Calculated properties

| crystal | case | method | remark | ΔEB(O 1s, initial state) with respect to the pristine-film O average [eV] | initial-state O 1s core-level binding energy shift relative to the same atom in the defect-free structure [eV] |
|---|---|---|---|---|---|
| amorphous Ga-Zn oxide (Ga:Zn = 5:1) | O atom (bonded to 3 Ga; 3.92 Å from the defect) at interstitial H (charge +1; as a hydroxyl; nearest metals Ga at 2.3 Å, Ga at 2.3 Å, Ga at 2.5 Å, Ga at 3.3 Å and Ga at 3.3 Å) | r2SCAN meta-GGA | not checked against measurements; a learned potential made the glass; without the cell's charged background, about 0.2 eV higher per unit of positive charge; with the core hole its sign may differ | 0.25 | 0.13 |
| a-InZnO (In:Zn = 2:1) | O atom (bonded to 3 In and 1 Zn; to 2 In and 2 Zn without the defect; 2.19 Å from the defect) at an O vacancy (charge +2; the missing O was bonded to 2 In and 2 Zn; nearest metals Zn at 2.0 Å, In at 2.2 Å, Zn at 2.3 Å, In at 2.4 Å and In at 3.6 Å) | r2SCAN meta-GGA | not checked against measurements; a learned potential made the glass; includes a lasting rearrangement of the glass; without the cell's charged background, about 0.2 eV higher per unit of positive charge; with the core hole its sign may differ | 0.09 | 0.23 |
| a-InZnO (In:Zn = 1:1) | O atom (bonded to 1 In and 3 Zn; 3.98 Å from the defect) at interstitial H (charge +1; as a hydroxyl; nearest metals Zn at 2.5 Å, Zn at 2.5 Å, In at 2.7 Å, In at 3.0 Å and In at 3.0 Å) | r2SCAN meta-GGA | not checked against measurements; a learned potential made the glass; without the cell's charged background, about 0.2 eV higher per unit of positive charge; with the core hole its sign may differ | -0.26 | 0.10 |
| amorphous In-Zn oxide (In:Zn = 1:5) | O atom (bonded to 2 In and 2 Zn; 3.45 Å from the defect) at an O vacancy (charge +2; the missing O was bonded to 1 In and 3 Zn; nearest metals Zn at 2.0 Å, Zn at 2.2 Å, Zn at 2.5 Å, In at 2.6 Å and In at 3.3 Å) | r2SCAN meta-GGA | not checked against measurements; a learned potential made the glass; without the cell's charged background, about 0.2 eV higher per unit of positive charge; with the core hole its sign may differ | 0.08 | -0.17 |